Computed values

Formula  Case  Functional  Remark  Minimum recoil energy for ejection [eV]  Ratio of the recoil energy threshold to the removal energy with atoms held fixed
initially bare Cu(111), then modified (added S: 1.5 per nm²)  recoil ejection of S from the surface, kick along the outward normal to the S atom, which has 3 S-Cu bonds to the surface and is outermost, 0.66 nm² cell at 0 K  r2SCAN molecular dynamics  this method missed its lab check on differences between elements' cohesive energies  4.87  1.06
(110)-oriented Si slab with one Si-H bond per top atom, to which 2.4 HCl per nm² is then added  recoil ejection of H from the surface, kick along the outward normal to the H atom, which has 1 H-Si bond to the surface and is outermost, 1.25 nm² cell at 0 K  r2SCAN molecular dynamics  this method missed its lab check on differences between elements' cohesive energies  3.93  1.05
Si0.5Ge0.5(100)-(2×1):H, one H per dimer atom, with an added O areal density of 6.5 nm⁻²  recoil ejection of SiO from the surface, kick along the outward normal to the group SiO as a whole with ligands that it shared with its neighbours, which has 2 Si-Si, 1 Si-Ge and 1 O-Si bonds to the surface and whose Si lies 3.56 Å below the highest atom, 1.22 nm² cell at 0 K  r2SCAN molecular dynamics  not checked against measurements; it probably has to squeeze past another atom; the threshold for a recoil of one of its atoms alone could be quite different  10.7  1.37